Simulation summary

According to r2SCAN, the D019 Fe3Ga(10-10) surface (P63/mmc) has a work function of 4.69 eV. At the r2SCAN level, the tetragonal V2Rh5Ge(111) surface (P4/mmm) shows a surface energy of 2.24 J/m2. According to r2SCAN+rVV10, NiIr3 (I4/mmm) has a volume of 13.3 Å³/atom. At the r2SCAN+rVV10 level, beta-Mg3As2 (non-spin-polarized) shows a calculated least direct gap of 1.70 eV. As measured, Mg3As2 (cubic, Ia-3) has a band gap of 2.6 eV. At the r2SCAN+U level, monoclinic Y7Cu16MnO32 (C2) shows a density of 6.10 g/cm³ and an energy above competing phases of 35 meV/atom. According to r2SCAN, orthorhombic Ti4PN2 (Cmcm) has a magnetic moment of 0.00 μB/atom. At the r2SCAN level, the cubic Ni2GeO4(100) surface (Fd-3m) shows a surface energy of 1.60 J/m2. At the r2SCAN+rVV10 level, cubic K6OTe2 (Fm-3m) shows a bulk modulus of 15 GPa. At the RPBE level, the sigma-Nb2Al(110) surface shows an adsorption energy of H by RPBE of -0.937 eV. At the LDA level, the tetragonal TiNb7(116) surface (I4/mmm) shows a work function of 4.38 eV. According to rev-vdW-DF2, KSnBr2F (P21/m) has a density of 4.09 g/cm³ and an energy above competing phases of -13 meV/atom. According to the study of doping limits (r2SCAN+rVV10, against HSE06's band edges), orthorhombic PbCN2 (Pnma) has a p-type doping limit above the valence-band top of 0.84 eV.